First-principles data

Calculations on one H atom captured in an O vacancy in a-InSiZnO_x (In:Si:Zn = 3:1:2) (charge state -1, H–Zn bond 1.72 Å, H–In bonds 2.07 and 2.25 Å, shortest H–O distance 2.68 Å) with r2SCAN (remark: a learned potential made the glass; this method's wavenumbers just missed their lab check) yield a highest hydrogen mode frequency, harmonic of 1274 cm-1 and a net charge on H by Bader partitioning of -0.48 e.